Computed values

We ran DFT-r2SCAN on Ti5ON4 (Immm) and found that its surface energy of the lowest termination of the easiest face is 1.35 J/m² and its work function of the lowest termination of the easiest face is 2.58 eV.
We ran DFT-PBEsol on Zr2RbOTe2 (P4/mmm) and found that its surface energy of the lowest termination of the easiest face is 0.21 J/m² and its work function of the lowest termination of the easiest face is 1.21 eV.